Simulation summary

YZnGa (P6_3/mmc, No. 194) | DFT (PBEsol) | lattice parameter a 4.339 angstrom | lattice parameter c 7.174 angstrom | mass density 6.361 g/cm^3 | average nearest-neighbor distance ⟨dNN⟩ 2.697 angstrom | minimum nearest-neighbour distance for Ga 2.505 angstrom
Na2AlF6 (P-3m1, No. 164), at p = 15 GPa | DFT-LDA | mean atomic volume 8.9 Å3/atom
C3H9ClGe (P2_1/m, No. 11) | SCAN | computed lowest direct bandgap 5.920 eV
Fe5Co2Ni (R3m, No. 160) | PBEsol+DMFT | largest long-lived d-shell local moment in the paramagnetic state 2.177 Bohr magnetons | largest instantaneous d-shell magnetic moment 2.552 Bohr magnetons